Relaxed structures from a DFT study of K on Al's site in InAl3P4 (P-43m)

They can include metastable forms and reference structures, such as a clean host or a free molecule. Learned potentials proposed many of the starting structures, and made any amorphous part.

A periodic cell (Al17In6KP24, charge +4), relaxed in HSE06 with forces of up to 0.14 eV/Å left:
48
Lattice="-5.5794 -5.5794 5.5794 -5.5794 5.5794 5.5794 -5.5794 0 -11.1589" pbc="T T T"
P -7.036 -1.359 -9.596
P -9.695 4.166 -6.853
P -7.486 0.752 -6.268
In -5.084 0.095 -5.667
Al -8.42 -2.698 -5.556
In -11.126 0.038 -5.579
In -11.132 -5.421 -5.364
Al -8.539 2.718 -5.307
P -7.262 -0.84 -4.716
P -9.931 1.465 -3.919
P -9.489 -3.661 -3.66
Al -8.371 0.055 -2.853
Al -5.574 2.749 -2.862
Al -2.689 -0.007 -2.791
K -12.305 -2.878 -2.65
Al -11.261 2.879 -2.65
P -9.471 -1.862 -1.903
P -9.525 4.105 -1.569
P -4.031 -1.425 -1.463
P -6.967 1.404 -1.496
P -12.638 1.478 -1.341
In -11.119 -0.196 -0.206
Al -8.204 -2.81 -0.103
Al -8.234 2.788 -0.064
In -5.49 0.029 0.005
P -9.607 1.326 1.228
P -12.571 -1.479 1.388
P -6.992 -1.427 1.369
P -9.508 -4.02 1.48
P -6.965 4.096 1.48
P -4.053 1.489 1.566
Al -8.322 -0.026 2.718
Al -5.735 -2.835 2.754
Al -13.761 0.068 2.775
Al -2.961 -0.167 2.919
Al -10.727 2.491 2.927
Al -5.535 2.83 2.871
P -9.731 -1.443 3.997
P -4.331 -1.603 4.133
P -12.405 1.431 4.113
P -7.086 1.485 4.116
P -7.027 -4.135 4.212
Al -8.52 -2.803 5.466
In -11.062 -0.067 5.603
Al -8.3 2.864 5.627
P -7.639 -0.887 6.608
P -9.719 1.538 7.018
Al -8.531 0.191 8.532

A periodic cell (Al17In6KP24, charge +1, net moment 3 μB), relaxed in HSE06:
48
Lattice="-5.5794 -5.5794 5.5794 -5.5794 5.5794 5.5794 -5.5794 0 -11.1589" pbc="T T T"
P -9.728 -1.573 -7.006
P -7.436 1 -6.639
In -5.446 -0.102 -5.552
In -11.071 -5.537 -5.524
Al -8.358 -2.875 -5.529
Al -8.5 2.777 -5.486
P -9.648 -4.117 -4.066
P -6.99 -1.5 -4.128
P -12.577 4.113 -4.149
P -9.764 1.411 -4.049
Al -2.754 -0.039 -2.801
Al -8.215 0.065 -2.846
Al -11.19 2.787 -2.762
K -11.602 -2.491 -2.506
P -6.992 -4.166 -1.487
P -4.092 -1.466 -1.462
P -12.618 1.434 -1.468
P -6.937 1.487 -1.47
P -9.648 4.09 -1.515
P -9.304 -1.172 -1.167
In -5.534 -0.014 -0.014
In -11.173 0.051 0.04
Al -8.327 2.783 -0.041
Al -8.216 -2.863 0.054
P -9.645 -4.146 1.44
P -12.594 -1.506 1.398
P -9.67 1.489 1.443
P -7.007 4.116 1.416
P -6.989 -1.427 1.475
P -4.093 1.442 1.465
Al -11.123 -2.795 2.713
Al -2.882 -0.16 2.745
Al -13.914 -0.007 2.72
Al -5.634 -2.805 2.811
Al -8.351 0.019 2.761
Al -11.126 2.779 2.811
Al -5.564 2.804 2.751
P -9.722 -1.445 4.027
P -7.02 -4.183 4.13
P -7.017 1.484 4.077
P -4.115 4.108 4.11
Al -8.469 -2.859 5.441
In -5.513 0.037 5.486
In -11.127 -0.021 5.55
Al -8.338 2.793 5.566
P -7.483 -1.06 6.597
P -9.768 1.529 6.998
Al -8.506 0.117 8.38

A periodic cell (Al17In6KP24, charge +4), relaxed in HSE06:
48
Lattice="-5.5794 -5.5794 5.5794 -5.5794 5.5794 5.5794 -5.5794 0 -11.1589" pbc="T T T"
P -7.084 -1.464 -9.602
P -7.028 1.604 -7.037
Al -7.896 -2.201 -6.129
In -5.564 0.104 -5.557
In -11.193 0.007 -5.516
Al -8.393 2.835 -5.507
K -9.138 -4.416 -4.365
P -7.059 -1.443 -4.117
P -9.688 1.441 -4.145
P -12.619 -1.449 -3.977
P -11.279 -2.764 -2.777
Al -8.442 -0.012 -2.792
Al -2.826 -0.005 -2.79
Al -11.084 2.765 -2.833
Al -5.557 2.717 -2.708
P -7.064 -4.089 -1.453
P -9.891 -1.506 -1.501
P -12.555 1.469 -1.463
P -15.267 -1.429 -1.418
P -4.139 -1.444 -1.432
P -7.105 1.419 -1.432
P -9.769 4.057 -1.328
Al -8.449 -2.807 0.002
In -5.621 -0.013 0.002
In -11.137 0.036 0.07
Al -8.374 2.717 0.108
P -7.101 -1.45 1.425
P -4.187 1.492 1.423
P -9.707 -4.118 1.494
P -12.555 -1.487 1.5
P -9.691 1.409 1.531
P -7.045 4.131 1.491
Al -5.605 -2.756 2.721
Al -2.825 0.147 2.731
Al -11.116 2.781 2.786
Al -5.602 2.767 2.809
Al -8.367 -0.033 2.85
Al -13.44 -0.553 3.42
P -4.187 -1.322 4.049
P -7.088 -4.021 4.103
P -9.724 -1.451 4.181
P -7.049 1.443 4.177
In -6.053 5.236 5.22
Al -8.403 -2.765 5.641
In -11.145 0.009 5.648
Al -8.413 2.773 5.592
P -9.717 1.474 7.059
Al -8.414 0.073 8.414

A periodic cell (Al17In6KP24, charge +3, net moment 1 μB), relaxed in DD-RSH-CAM:
48
Lattice="-5.5794 -5.5794 5.5794 -5.5794 5.5794 5.5794 -5.5794 0 -11.1589" pbc="T T T"
P -7.047 -1.364 -9.609
P -9.683 4.163 -6.865
P -7.484 0.713 -6.23
In -5.073 0.121 -5.692
Al -8.435 -2.713 -5.551
In -11.127 -5.43 -5.378
Al -8.55 2.715 -5.293
P -7.247 -0.884 -4.684
P -9.933 1.457 -3.913
P -9.513 -3.67 -3.65
Al -8.372 0.055 -2.854
Al -2.683 -0.012 -2.794
Al -11.279 2.868 -2.657
K -12.309 -2.93 -2.582
P -9.467 -1.872 -1.904
P -9.527 4.096 -1.583
P -4.039 -1.425 -1.472
P -6.959 1.407 -1.506
P -12.664 1.467 -1.347
In -11.115 -0.198 -0.238
Al -8.191 -2.809 -0.098
Al -8.235 2.786 -0.072
In -5.479 0.038 0.021
P -9.617 1.33 1.219
P -12.572 -1.47 1.374
P -7.019 -1.399 1.377
P -6.967 4.129 1.43
P -9.498 -4.013 1.489
P -4.053 1.486 1.591
Al -11.149 -2.802 2.717
Al -8.329 0.003 2.741
Al -5.738 -2.805 2.753
Al -13.762 0.069 2.771
Al -2.97 -0.195 2.936
Al -10.76 2.538 2.877
Al -5.564 2.861 2.852
P -9.713 -1.464 4.009
P -12.4 1.441 4.095
P -7.059 1.515 4.092
P -7.028 -4.135 4.203
P -4.343 -1.605 4.166
Al -8.492 -2.804 5.501
In -5.578 0.079 5.549
In -11.012 -0.037 5.604
Al -8.315 2.837 5.614
P -7.546 -0.983 6.666
P -9.748 1.577 7.053
Al -8.531 0.169 8.477

A periodic cell (Al17In6KP24, charge +1, net moment 1 μB), relaxed in DD-RSH-CAM:
48
Lattice="-5.5794 -5.5794 5.5794 -5.5794 5.5794 5.5794 -5.5794 0 -11.1589" pbc="T T T"
P -9.723 -1.583 -7.01
P -7.436 1.015 -6.657
In -5.451 -0.097 -5.568
In -11.077 -5.539 -5.525
Al -8.361 -2.884 -5.532
Al -8.506 2.775 -5.492
P -9.661 -4.113 -4.064
P -7.001 -1.494 -4.134
P -9.766 1.406 -4.05
P -12.583 4.109 -4.149
Al -2.757 -0.039 -2.81
Al -8.213 0.073 -2.844
Al -11.193 2.784 -2.766
K -11.555 -2.44 -2.447
P -7.003 -4.162 -1.495
P -4.089 -1.466 -1.466
P -12.618 1.427 -1.472
P -6.933 1.498 -1.473
P -9.649 4.085 -1.52
P -9.28 -1.145 -1.142
In -5.536 -0.015 -0.018
Al -8.33 2.783 -0.042
Al -8.212 -2.86 0.057
In -11.167 0.061 0.054
P -9.649 -4.145 1.43
P -12.598 -1.509 1.395
P -7.008 4.112 1.417
P -6.982 -1.429 1.483
P -4.091 1.44 1.46
P -9.67 1.501 1.458
Al -11.119 -2.789 2.71
Al -2.882 -0.16 2.743
Al -13.923 -0.008 2.713
Al -5.569 2.791 2.749
Al -5.631 -2.812 2.814
Al -8.346 0.019 2.76
Al -11.134 2.791 2.814
P -9.715 -1.445 4.022
P -7.024 -4.189 4.124
P -7.019 1.478 4.087
P -4.123 4.102 4.104
Al -8.465 -2.864 5.439
In -11.133 -0.025 5.54
In -5.513 0.016 5.49
Al -8.342 2.79 5.567
P -7.475 -1.087 6.615
P -9.77 1.52 6.995
Al -8.508 0.107 8.376

A periodic cell (Al17In6KP24, net moment 2 μB), relaxed in DD-RSH-CAM:
48
Lattice="-5.5794 -5.5794 5.5794 -5.5794 5.5794 5.5794 -5.5794 0 -11.1589" pbc="T T T"
P -9.668 4.088 -7.062
P -9.719 -1.588 -6.985
P -7.457 0.975 -6.594
In -11.063 0.049 -5.641
Al -8.328 -2.887 -5.515
In -5.434 -0.092 -5.524
Al -8.466 2.79 -5.46
P -9.636 -4.141 -4.086
P -7.005 -1.478 -4.099
P -12.576 4.123 -4.14
P -9.732 1.427 -4.021
Al -2.76 -0.021 -2.805
Al -11.183 2.789 -2.754
K -11.741 -2.658 -2.661
Al -8.273 0.015 -2.732
P -7.011 -4.131 -1.476
P -4.086 -1.455 -1.457
P -6.939 1.507 -1.461
P -9.639 4.106 -1.512
P -9.498 -1.381 -1.393
P -12.581 1.428 -1.445
Al -8.282 -2.745 -0.007
In -16.627 0.02 0.04
In -11.033 -0.002 -0.018
In -5.552 -0.009 -0.009
Al -8.33 2.791 -0.026
P -9.618 -4.112 1.434
P -12.552 -1.475 1.395
P -6.999 4.126 1.429
P -6.994 -1.424 1.494
P -4.077 1.443 1.464
P -9.668 1.51 1.466
Al -11.125 -2.797 2.714
Al -13.891 -0.002 2.713
Al -5.639 -2.79 2.824
Al -2.883 -0.161 2.768
Al -8.341 0.042 2.767
Al -11.13 2.789 2.814
Al -5.553 2.801 2.75
P -9.721 -1.432 4.023
P -7.018 -4.183 4.141
P -7.002 1.498 4.098
Al -8.465 -2.842 5.441
In -11.137 0.003 5.542
Al -8.342 2.802 5.579
P -7.502 -1.021 6.578
P -9.768 1.537 7.018
Al -8.483 0.135 8.396

A periodic cell (Al17In6KP24, charge -1, net moment 1 μB), relaxed in DD-RSH-CAM with forces of up to 0.12 eV/Å left:
48
Lattice="-5.5794 -5.5794 5.5794 -5.5794 5.5794 5.5794 -5.5794 0 -11.1589" pbc="T T T"
P -9.719 -1.576 -6.995
P -7.431 1.014 -6.615
In -11.057 0.058 -5.635
Al -8.318 -2.874 -5.523
In -5.488 -0.087 -5.523
Al -8.449 2.765 -5.487
P -9.604 -4.157 -4.105
P -6.998 -1.501 -4.068
P -12.578 4.137 -4.128
P -9.731 1.445 -4.014
K -11.76 -2.707 -2.762
Al -2.765 -0.015 -2.796
Al -8.289 0.004 -2.728
Al -11.174 2.799 -2.748
P -4.092 -1.461 -1.453
P -6.949 1.503 -1.466
P -9.642 4.116 -1.488
P -7.016 -4.15 -1.449
P -9.538 -1.413 -1.422
P -12.572 1.435 -1.448
Al -8.303 -2.739 -0.01
In -16.62 0.014 0.034
In -11.041 -0.02 -0.026
In -5.553 -0.005 -0.004
Al -8.334 2.788 -0.017
P -9.628 -4.125 1.429
P -12.558 -1.487 1.399
P -7.002 4.136 1.427
P -7.002 -1.433 1.493
P -4.078 1.445 1.457
P -9.68 1.499 1.47
Al -11.127 -2.802 2.706
Al -13.886 -0.014 2.719
Al -5.552 2.807 2.742
Al -5.643 -2.791 2.834
Al -2.862 -0.124 2.805
Al -8.336 0.043 2.773
Al -11.145 2.768 2.831
P -9.723 -1.441 4.017
P -6.993 1.512 4.089
P -7.028 -4.176 4.155
Al -8.45 -2.799 5.467
In -11.108 0.003 5.558
Al -8.332 2.806 5.586
P -7.483 -0.996 6.575
P -9.759 1.549 7.037
Al -8.457 0.121 8.379
P -9.671 -1.487 9.668

A periodic cell (Al17In6KP24, charge -2), relaxed in DD-RSH-CAM:
48
Lattice="-5.5794 -5.5794 5.5794 -5.5794 5.5794 5.5794 -5.5794 0 -11.1589" pbc="T T T"
P -9.715 -1.559 -6.959
P -7.211 1.287 -6.968
Al -8.312 -2.903 -5.568
In -5.639 -0.051 -5.608
Al -8.435 2.675 -5.607
In -11.142 5.533 -5.561
P -9.543 -4.3 -4.223
P -7.03 -1.511 -4.079
P -9.747 1.408 -4.094
Al -2.799 -0.036 -2.795
Al -8.259 0.074 -2.778
Al -11.158 2.765 -2.794
Al -5.583 -2.78 -2.72
K -10.952 -2.443 -2.562
P -7.041 -4.172 -1.462
P -12.594 1.409 -1.522
P -6.928 1.555 -1.495
P -9.693 4.107 -1.477
P -4.13 -1.448 -1.41
P -9.135 -0.97 -0.944
In -5.646 -0.013 0.015
Al -8.376 2.766 -0.028
Al -8.259 -2.809 0.079
In -11.165 0.044 0.052
P -9.681 -4.188 1.404
P -12.589 -1.567 1.377
P -7.044 4.107 1.428
P -4.141 1.406 1.45
P -9.72 1.522 1.512
P -6.972 -1.491 1.576
Al -11.085 -2.781 2.701
Al -13.89 -0.09 2.713
Al -5.579 2.774 2.747
Al -2.865 -0.084 2.841
Al -8.358 0.024 2.775
Al -5.597 -2.829 2.9
P -9.711 -1.447 4.042
P -7.033 1.492 4.096
P -4.149 4.073 4.091
P -7.079 -4.188 4.159
Al -8.451 -2.8 5.534
In -11.137 -0.024 5.565
In -5.633 -0.03 5.561
Al -8.374 2.773 5.6
P -7.303 -1.33 6.844
P -9.774 1.498 7.053
P -7.058 4.099 7.057
Al -8.449 -0.002 8.313

A periodic cell (Al17In6KP24, charge -1, net moment 1 μB), relaxed in DD-RSH-CAM:
48
Lattice="-5.5794 -5.5794 5.5794 -5.5794 5.5794 5.5794 -5.5794 0 -11.1589" pbc="T T T"
P -9.736 -1.55 -6.989
P -7.216 1.287 -6.961
Al -8.34 -2.89 -5.592
In -5.638 -0.052 -5.618
Al -8.444 2.681 -5.614
In -11.148 5.547 -5.569
P -9.547 -4.286 -4.228
P -7.034 -1.519 -4.097
P -9.753 1.408 -4.098
Al -2.788 -0.034 -2.8
Al -8.225 0.105 -2.836
Al -11.164 2.77 -2.798
Al -5.584 -2.79 -2.739
K -10.913 -2.44 -2.501
P -7.036 -4.175 -1.471
P -12.604 1.415 -1.527
P -6.946 1.526 -1.457
P -9.697 4.103 -1.481
P -4.116 -1.47 -1.441
P -9.133 -0.968 -0.94
In -5.572 -0.014 0.008
Al -8.37 2.801 -0.02
Al -8.22 -2.862 0.115
In -11.224 0.073 0.084
P -9.695 -4.187 1.412
P -12.603 -1.572 1.392
P -7.03 4.111 1.435
P -6.986 -1.442 1.543
P -4.122 1.42 1.455
P -9.694 1.504 1.495
Al -11.1 -2.794 2.715
Al -13.909 -0.082 2.716
Al -2.856 -0.083 2.831
Al -8.363 0.025 2.81
Al -5.571 2.774 2.755
Al -5.61 -2.829 2.866
P -7.079 -4.174 4.144
P -9.723 -1.461 4.051
P -7.025 1.489 4.102
P -4.148 4.085 4.094
Al -8.431 -2.79 5.541
In -11.133 -0.026 5.568
In -5.635 -0.042 5.562
Al -8.365 2.772 5.597
P -7.267 -1.351 6.874
P -9.77 1.498 7.041
P -7.053 4.103 7.048
Al -8.449 -0.007 8.304

A periodic cell (Al17In6KP24, charge +2, net moment 2 μB), relaxed in DD-RSH-CAM:
48
Lattice="-5.5794 -5.5794 5.5794 -5.5794 5.5794 5.5794 -5.5794 0 -11.1589" pbc="T T T"
P -7.018 -1.415 -9.629
P -9.787 -1.6 -6.949
P -7.509 0.936 -6.456
In -5.324 -0.004 -5.595
Al -8.275 -2.74 -5.475
In -11.15 -5.398 -5.367
Al -8.55 2.784 -5.383
P -6.83 -1.44 -4.173
P -9.801 1.394 -3.964
P -9.519 -3.727 -3.677
Al -8.237 -0.066 -2.884
Al -5.593 2.759 -2.885
Al -2.731 -0.017 -2.795
K -12.232 -2.747 -2.738
Al -11.2 2.803 -2.695
P -9.469 -1.867 -1.861
P -4.059 -1.471 -1.494
P -6.984 1.408 -1.506
P -9.585 4.113 -1.539
P -12.623 1.428 -1.386
P -15.306 -1.361 -1.324
In -11.087 -0.201 -0.197
Al -8.207 -2.868 -0.077
Al -8.293 2.764 -0.061
In -5.496 0.004 -0.023
P -9.659 1.349 1.278
P -9.575 -4.072 1.446
P -12.607 -1.454 1.388
P -7.024 -1.416 1.392
P -6.998 4.119 1.428
P -4.08 1.486 1.527
Al -8.349 0.01 2.725
Al -11.029 2.719 2.721
Al -5.688 -2.769 2.791
Al -13.79 0.059 2.837
Al -5.573 2.861 2.821
Al -2.94 -0.153 2.86
P -9.75 -1.459 3.976
P -12.397 1.412 4.13
P -7.037 1.498 4.077
P -7.036 -4.119 4.182
Al -8.523 -2.791 5.448
In -5.54 0.066 5.528
In -11.034 -0.05 5.609
Al -8.321 2.83 5.577
P -7.614 -0.91 6.557
P -9.762 1.595 7.036
Al -8.539 0.192 8.44

A periodic cell (Al17In6KP24, charge +4), relaxed in DD-RSH-CAM with forces of up to 0.13 eV/Å left:
48
Lattice="-5.5794 -5.5794 5.5794 -5.5794 5.5794 5.5794 -5.5794 0 -11.1589" pbc="T T T"
P -7.037 -1.359 -9.597
P -9.69 4.164 -6.854
P -7.494 0.751 -6.268
In -5.083 0.098 -5.669
Al -8.421 -2.697 -5.555
In -11.124 0.036 -5.578
In -11.125 -5.417 -5.359
Al -8.541 2.717 -5.304
P -7.263 -0.841 -4.714
P -9.931 1.468 -3.912
P -9.489 -3.659 -3.659
Al -8.372 0.055 -2.852
Al -5.577 2.749 -2.863
Al -2.69 -0.009 -2.791
K -12.305 -2.879 -2.648
Al -11.264 2.88 -2.648
P -9.469 -1.865 -1.908
P -9.522 4.102 -1.574
P -4.028 -1.428 -1.464
P -6.97 1.405 -1.497
P -12.642 1.479 -1.34
In -11.117 -0.2 -0.213
Al -8.204 -2.808 -0.105
Al -8.234 2.789 -0.065
In -5.488 0.03 0.007
P -9.604 1.325 1.227
P -12.573 -1.48 1.388
P -6.996 -1.426 1.37
P -9.504 -4.015 1.484
P -6.967 4.093 1.482
P -4.047 1.491 1.57
Al -8.323 -0.025 2.719
Al -5.74 -2.836 2.754
Al -13.761 0.068 2.774
Al -2.961 -0.169 2.918
Al -10.728 2.494 2.922
Al -5.532 2.831 2.872
P -9.73 -1.447 3.993
P -4.329 -1.609 4.127
P -12.406 1.435 4.108
P -7.087 1.488 4.114
P -7.029 -4.138 4.211
Al -8.519 -2.804 5.466
In -11.059 -0.066 5.604
Al -8.3 2.863 5.628
P -7.646 -0.89 6.609
P -9.718 1.544 7.024
Al -8.532 0.191 8.532

A periodic cell (Al17In6KP24, charge +1, net moment 3 μB), relaxed in DD-RSH-CAM:
48
Lattice="-5.5794 -5.5794 5.5794 -5.5794 5.5794 5.5794 -5.5794 0 -11.1589" pbc="T T T"
P -9.724 -1.58 -7.009
P -7.444 0.999 -6.637
In -5.441 -0.098 -5.558
In -11.069 -5.534 -5.52
Al -8.356 -2.874 -5.527
Al -8.502 2.776 -5.484
P -9.647 -4.107 -4.055
P -6.99 -1.497 -4.129
P -12.579 4.114 -4.147
P -9.764 1.413 -4.043
Al -2.754 -0.039 -2.801
Al -8.214 0.065 -2.844
Al -11.192 2.787 -2.761
K -11.615 -2.492 -2.507
P -6.992 -4.164 -1.488
P -4.088 -1.47 -1.467
P -12.621 1.435 -1.467
P -6.937 1.489 -1.471
P -9.643 4.088 -1.521
P -9.305 -1.185 -1.181
In -11.169 0.045 0.035
In -5.532 -0.016 -0.015
Al -8.327 2.784 -0.042
Al -8.215 -2.861 0.052
P -9.641 -4.142 1.442
P -12.597 -1.507 1.399
P -9.667 1.489 1.443
P -7.009 4.114 1.419
P -6.992 -1.426 1.478
P -4.091 1.445 1.468
Al -11.125 -2.795 2.712
Al -2.883 -0.16 2.745
Al -13.911 -0.006 2.721
Al -5.637 -2.805 2.812
Al -8.351 0.02 2.762
Al -11.126 2.779 2.808
Al -5.565 2.803 2.754
P -9.719 -1.449 4.022
P -7.022 -4.182 4.131
P -7.018 1.483 4.079
P -4.112 4.107 4.109
Al -8.47 -2.859 5.442
In -11.124 -0.024 5.55
In -5.508 0.032 5.489
Al -8.337 2.794 5.567
P -7.49 -1.057 6.597
P -9.767 1.533 7.001
Al -8.507 0.119 8.38

A periodic cell (Al17In6KP24, charge +4), relaxed in DD-RSH-CAM:
48
Lattice="-5.5794 -5.5794 5.5794 -5.5794 5.5794 5.5794 -5.5794 0 -11.1589" pbc="T T T"
P -7.086 -1.466 -9.595
P -7.029 1.606 -7.038
Al -7.898 -2.204 -6.131
In -5.566 0.103 -5.554
In -11.193 0.006 -5.515
Al -8.391 2.836 -5.507
K -9.133 -4.416 -4.365
P -7.066 -1.45 -4.115
P -9.684 1.443 -4.144
P -12.62 -1.451 -3.974
P -11.28 -2.77 -2.782
Al -8.444 -0.014 -2.793
Al -2.825 -0.005 -2.788
Al -11.083 2.764 -2.833
Al -5.557 2.716 -2.707
P -7.071 -4.087 -1.46
P -9.892 -1.512 -1.507
P -12.556 1.47 -1.466
P -15.263 -1.43 -1.419
P -4.136 -1.446 -1.435
P -7.109 1.421 -1.434
P -9.77 4.053 -1.327
Al -8.452 -2.808 0
In -5.62 -0.013 0.002
In -11.136 0.036 0.069
Al -8.373 2.718 0.109
P -7.104 -1.453 1.426
P -4.184 1.495 1.425
P -9.704 -4.116 1.498
P -12.555 -1.489 1.501
P -9.687 1.41 1.534
P -7.046 4.131 1.493
Al -5.605 -2.756 2.72
Al -2.823 0.149 2.732
Al -11.116 2.78 2.785
Al -5.601 2.769 2.811
Al -8.366 -0.034 2.851
Al -13.444 -0.554 3.418
P -4.186 -1.322 4.045
P -7.09 -4.015 4.102
P -9.722 -1.452 4.179
P -7.05 1.446 4.175
In -6.051 5.241 5.225
Al -8.403 -2.763 5.642
In -11.146 0.013 5.646
Al -8.411 2.775 5.593
P -9.713 1.478 7.061
Al -8.413 0.073 8.414

A periodic cell (Al17In6KP24, charge -2), relaxed in HSE06:
48
Lattice="-5.5794 -5.5794 5.5794 -5.5794 5.5794 5.5794 -5.5794 0 -11.1589" pbc="T T T"
Al -8.426 -0.094 -8.308
P -9.731 -1.55 -6.956
P -7.209 1.252 -6.913
Al -8.308 -2.894 -5.551
In -5.592 -0.05 -5.594
Al -8.418 2.685 -5.588
In -11.11 5.536 -5.557
P -9.517 -4.312 -4.206
P -7.014 -1.488 -4.094
P -9.726 1.406 -4.08
P -12.614 4.097 -4.107
K -11.366 -2.468 -3.004
Al -2.785 -0.036 -2.787
Al -11.157 2.753 -2.785
Al -8.298 0.007 -2.732
P -12.577 1.408 -1.476
P -6.958 1.488 -1.461
P -9.688 4.093 -1.47
P -7.009 -4.167 -1.448
P -4.127 -1.471 -1.434
P -9.43 -1.327 -1.258
In -11.101 -0.029 0.003
In -5.596 -0.028 0.015
Al -8.36 2.775 -0.018
Al -8.29 -2.803 0.051
P -9.674 -4.185 1.429
P -12.594 -1.538 1.375
P -7.021 4.135 1.411
P -7.023 -1.444 1.532
P -4.128 1.408 1.46
P -9.708 1.482 1.473
Al -11.15 -2.82 2.688
Al -5.573 2.806 2.729
Al -13.873 -0.086 2.751
Al -8.375 0.026 2.805
Al -11.163 2.777 2.817
Al -5.644 -2.775 2.871
P -9.766 -1.483 4.008
P -7.019 1.526 4.073
P -4.133 4.083 4.095
P -7.056 -4.179 4.16
Al -8.479 -2.808 5.501
In -5.581 0.042 5.525
In -11.098 -0.015 5.559
Al -8.372 2.771 5.606
P -7.581 -0.987 6.535
P -9.81 1.539 7.069
Al -8.47 0.066 8.354

A periodic cell (Al17In6KP24, charge -1, net moment 1 μB), relaxed in DD-RSH-CAM:
48
Lattice="-5.5794 -5.5794 5.5794 -5.5794 5.5794 5.5794 -5.5794 0 -11.1589" pbc="T T T"
Al -8.392 -0.084 -8.288
P -9.683 4.073 -7.052
P -9.713 -1.563 -6.969
P -7.198 1.26 -6.881
In -11.077 0.085 -5.651
In -5.571 -0.036 -5.567
Al -8.383 2.697 -5.551
Al -8.294 -2.886 -5.531
P -9.519 -4.269 -4.174
P -7.001 -1.491 -4.078
P -12.6 4.112 -4.097
P -9.704 1.431 -4.04
K -11.458 -2.481 -3.059
Al -2.779 -0.027 -2.772
Al -11.15 2.778 -2.765
Al -5.577 -2.803 -2.746
Al -8.288 -0.005 -2.714
P -12.56 1.418 -1.465
P -9.674 4.105 -1.456
P -7.028 -4.146 -1.443
P -4.115 -1.464 -1.428
P -6.961 1.498 -1.449
P -9.486 -1.371 -1.318
Al -8.31 -2.779 0.042
In -16.658 -0.031 0.046
In -11.082 -0.038 0.014
In -5.583 -0.014 0.02
Al -8.357 2.779 -0.006
P -12.575 -1.529 1.418
P -7.025 4.119 1.449
P -9.652 -4.162 1.454
P -7.012 -1.445 1.527
P -4.101 1.418 1.484
P -9.701 1.493 1.483
Al -11.131 -2.82 2.723
Al -5.557 2.803 2.749
Al -13.877 -0.069 2.763
Al -8.364 0.034 2.782
Al -5.638 -2.782 2.864
P -9.749 -1.437 4.043
P -7.027 1.516 4.09
P -7.035 -4.175 4.174
Al -8.504 -2.845 5.472
In -11.155 0.001 5.577
Al -8.352 2.808 5.607
P -7.588 -0.947 6.519
P -9.784 1.54 7.047
Al -8.499 0.12 8.419
